A15 V₃As was studied in r2SCAN, where its net spin moment equals 0.00 μB per atom. Within r2SCAN, YbCu4Ga8 (space group I4/mmm) is found to have a G of 39 GPa and a Young's modulus of elasticity of 103 GPa. Within r2SCAN, Cu2AlSe3 (space group Cc) is found to have a density of 5.11 g cm⁻³, a formation energy with respect to competing phases of -4 meV per atom, a cohesive energy (E_coh) of 3.74 eV/atom and a N(EF) of 0.52 per eV per atom. Within r2SCAN+rVV10, Ta₄Fe₃ (space group P6/mmm) is found to have a density of 14.26 g cm⁻³, a formation energy with respect to competing phases of 15 meV per atom, a cohesive energy (E_coh) of 6.95 eV/atom and a N(EF) of 0.69 per eV per atom. Within r2SCAN, Tb₄Ru₃Cu (space group P4/mmm) is found to have a G of 47 GPa and a Young's modulus of elasticity of 124 GPa. Within r2SCAN, Zr₂Ni₃As₃ (space group Pnma) is found to have a G of 72 GPa and a Young's modulus of elasticity of 187 GPa. Within DD-RSH-CAM with spin-orbit coupling, CuCdGaS₃ (space group I-42d) is found to have a calculated smallest vertical gap relative to the band gap Eg, both from DD-RSH-CAM of 0.00 eV. Ba₂ZnAs₂ (space group Ibam) was studied in PBEsol, where its heat of formation equals -0.97 eV/atom. Within the study of a molecule's splitting in DFT (r2SCAN, on a path from the gas that only a learned potential relaxed), the (110) surface of CaCu3Mn2Ru2O12 (space group Pn-3) (remark: on the second side of (110)) is found to have a dissociative adsorption barrier of gas-phase H₂O (r2SCAN) of 0.00 eV. The (102) surface of Ca3IrZn2 (space group Pnma) was studied in PBEsol, where its γ_surf equals 0.66 J/m². Within r2SCANh, In₅SnSb₃Te (space group P1) is found to have a calculated E_gap of 0.42 eV. Within r2SCAN, Ag6In (space group C2/m) is found to have a density of 10.09 g cm⁻³, a formation energy with respect to competing phases of 2 meV per atom, a cohesive energy (E_coh) of 2.83 eV/atom and a N(EF) of 0.25 per eV per atom. YAl₇N₈ (space group Cm) was studied in HSE06, where its calculated Eg (with SOC) equals 4.53 eV. BaCaAg2 (space group Pmma) was studied in r2SCAN, where its heat of formation equals -0.26 eV/atom. Ca3Cd (space group Pm-3m) was studied in r2SCAN, where its mean atomic volume equals 33.9 Å³/atom. Within r2SCAN, Ti3Co2Ga3 (space group P-62m) is found to have a site magnetic moment (max.) of 0.90 μ_B, a μ0M of 0.00 T, a magnitude of the spin polarization at the Fermi level of 0.00 % and an energy by which FM order is favored over the best competing order of -31 meV per magnetic atom.